r2SCAN+rVV10 predicts that the band of the Ge-C stretch of CH3 bonded to Ge (mixed with the motion of the slab's own bonds; one mode per cell) at the reacting site after the step SiH3CH3(g) → SiH3* + CH3* (at the two atoms of one dimer (bare Ge and bare Ge)) on otherwise H-terminated Si(001)-2×1 (2.4 nm² cell) (remark: the product may have lower forms) has a mean length of the stretching bonds of 1.969 Å and a Cartesian force constant between the bond's two atoms (along the bond) of 11.5 eV/Å².
rev-vdW-DF2 gives the band of the Ge-H stretch of GeH bonded to Ge and two Si (one mode per cell) at the reacting site after the step Si-H* + HfCl4 → Si-HfCl3* + HCl on H-terminated Si0.5Ge0.5(100)-(2×1) (one H per dimer atom) (1.2 nm² cell) (remark: one random arrangement of the alloy; the product may have lower forms) a mean length of the stretching bonds of 1.551 Å.